Simulation summary

Formula & Symmetry & System & Method & Result \\
\hline
Sb$_{3}$Se$_{2}$ & R$\bar{3}$m & V$_{Sb}^{0}$ (3-fold site), supercell of 35 atoms & r2SCAN+D3(BJ)+SOC & density of states within about 0.4 eV of the Fermi level 0.401 states/eV per atom \\
magnesium yttrium copper germanide Mg$_{2}$YCu$_{2}$Ge$_{2}$ & R$\bar{3}$m & - & r2SCAN+SOC & density of states within about 0.4 eV of the Fermi level 0.201 states/eV per atom \\
Mn-Ni-Co compound Mn$_{2}$Ni$_{2}$Co & Cm & - & DFT-r2SCAN & density of states within about 0.4 eV of the Fermi level 1.187 states/eV per atom; spin polarisation near the Fermi level -32.52 %; largest spin moment on one atom 1.994 μB \\
strontium magnesium platinum germanide SrMg$_{2}$PtGe & I4mm & Ag$_{Mg}$, on 1 of 10 sublattice sites & HISS & density of states within about 0.4 eV of the Fermi level 0.323 states/eV per atom \\